DFT results

[DFT (r2SCAN)] Na2Nb2(P2O7)3 [P6_3/m, #176], (0001) facet, half a plane of Na termination above Nb: γ_surf = 1.11 J/m²
[hybrid DFT (HSE06)] kermesite (Sb2OS2) [P-1], Te on Sb's site, site 2i at 0.04 0.67 0.13: trap level Et − Ev (+/0) = 1.94 eV, trap depth Ec − Et (+/0) = 0.01 eV
[DFT (r2SCAN)] full-Heusler Fe2NbAl, (100) facet, half a plane of Fe termination above NbAl, from the bulk band edges: IP = 4.16 eV
[DFT (r2SCAN)] Co2Si [Pnma], dilute Ge solute (remark: it replaces Si; with a chemical potential of -0.96 eV for the replaced atom): enthalpy of dissolution of the solute from its elemental form = 0.11 eV
[r2SCAN+rVV10] YTe2Se [Cmcm]: bulk interlayer spacing = 12.42 angstrom, shortest interatomic distance between layers = 4.28 angstrom
[r2SCAN with HSE06 band edges] InAlN2 [Pna21], N vacancy, site 4a at 0.1 0.15 0.41: PL FWHM (300 K, electron capture, initial charge +2) = 0.51 eV
[DFT (r2SCAN)] nickel germanide (Ni3Ge) [I4/mmm, #139], (001) facet, NiGe termination above 2 Ni and, on the other side, 2 Ni termination above NiGe: averaged surface energy E_surf = 2.13 J/m², average isotropic surface stress (positive = tensile) = 2.7 N/m
[r2SCAN+rVV10 with HSE06 band edges] tungsten sulfoselenide [P-3m1, #164], V_Se: zero-phonon transition energy for hole capture by the q = -1 defect = 1.05 eV, lattice relaxation energy for hole capture by the -1 charge state = 0.11 eV, mean phonon energy ħω for hole capture at q = -1 = 20 meV, HR factor S, lower limit (h⁺ capture, charge state -1) = 5.5, classical barrier ΔEb for non-radiative hole capture in the -1 charge state = 2.01 eV, Eem (radiative h⁺ capture, initial charge -1) = 0.94 eV
[r2SCAN with HSE06 band edges] cadmium beryllium sulfide (CdBeS2) [I-42d, #122], H_i, in the growth regime where the defect forms most readily: E_form (EF at midgap) = 1.95 eV
[r2SCAN+rVV10] intermetallic Sr3ZnAl [Cmcm, #63]: exfoliation energy per unit area = 49.1 meV/Å², E_exfol/atom = 155 meV atom⁻¹, single-layer electronic density of states at the Fermi energy = 0.59 per eV per atom, single-layer work function Φ = 2.81 eV, net magnetisation M of the isolated layer = 0.57 μB per formula unit
[DFT (r2SCAN)] UCr6P4 [P-6m2], (0001) surface, ending in UCr3P over Cr3P3 and, on the other side, ending in Cr3P3 over UCr3P: averaged surface energy E_surf = 1.82 J/m², average isotropic surface stress (positive = tensile) = 0.0 N/m
[r2SCAN+rVV10 with HSE06 band edges] As2SeS2 [P21/c], interstitial Se, in the growth that favours it most (remark: further charges may be stable): formation energy at the VBM for charge state +2 = 0.33 eV, formation energy at the VBM for charge state 0 = 0.89 eV, formation energy at the VBM for charge state -2 = 4.69 eV